Calculated properties

In2AuLi8 (R-3m) by r2SCAN meta-GGA → Re(ε) at 633 nm -15, Im(ε) at 633 nm 6.9
Rh5NbHf2 (Pbam) by r2SCAN meta-GGA → volume-normalized absorption cross section of a small nanosphere in water (400–700 nm) 10 μm²/μm³, volume-normalized absorption cross section of a small nanosphere in water (700–1350 nm) 4.5 μm²/μm³
AuMn4Ti5 (P4/mmm) by r2SCAN meta-GGA → number of 3d electrons per titanium atom in filled states 2.9, centre of gravity of the occupied Ti 3d states with respect to the Fermi energy -1.83 eV, number of 3d electrons per manganese atom in filled states 6.0, centre of gravity of the occupied Mn 3d states with respect to the Fermi energy -1.78 eV, number of 5d electrons per gold atom in filled states 9.6, centre of gravity of the occupied Au 5d states with respect to the Fermi energy -5.51 eV
V3GaCN (P-3m1) by r2SCAN meta-GGA → number of 2p electrons per carbon atom in filled states 3.2, centre of gravity of the occupied C 2p states with respect to the Fermi energy -4.75 eV, number of 2p electrons per nitrogen atom in filled states 4.2, centre of gravity of the occupied N 2p states with respect to the Fermi energy -6.07 eV
Rh7ScCa2As3 (I-4m2) by r2SCAN meta-GGA → ρ 7.91 g/cc
MgMnO2 (P21/m) by r2SCAN+U shifted to the HSE06 gap → zero-frequency electronic refractive index 1.89, ion-clamped dielectric constant 3.58, real refractive index (589 nm) 1.93, double refraction at long wavelengths 0.021, optical birefringence at 589 nm 0.024, reciprocal dispersive power 37
Mg2NbPd9 (P4/mmm) by r2SCAN meta-GGA → mean atomic volume 15.2 Å³/atom
BiNaGeO4 (Pnma) by r2SCAN meta-GGA → dNN(Ge–O) 1.73 Å, dNN(Bi–O) 2.28 Å, dNN(Na–O) 2.37 Å